Within ωB97M-V//r2SCAN+rVV10, the reaction O-H* + O-TaCl4* → (O)2TaCl3* + HCl (later ligand exchange; following O-H* + TaCl5 → O-TaCl4* + HCl; the grafted Ta is bonded to one O and one OH of the surface) on OH-terminated amorphous SiO₂ (4.1 OH/nm²) (1.45 nm² cell) (remark: r2SCAN+rVV10 missed its lab check on barriers; a higher saddle may lie on the way; one patch of a glass that a learned potential made; the saddle may be that of another motion) is found to have an activation barrier of 0.49 eV, a reverse barrier (from the adsorbed products) of 0.09 eV and an overall barrier (largest rise from any state to a later one, desorption included) of 0.83 eV.
the reaction CHNH* → HCN* + H* on Mo/Si-terminated tetragonal MoSi2(110) was studied in rev-vdW-DF2 (remark: not checked against measurements), where its reaction energy (each species adsorbed separately) equals 0.34 eV.